Simulation summary

r2SCAN+rVV10 predicts that rhombohedral Au3 La3 Ni1 (#148) has a total magnetic moment per atom of 0.00 μB/atom.
r2SCAN gives triclinic Cu5 Pd4 Sb1 (#2) a B0 of 160 GPa.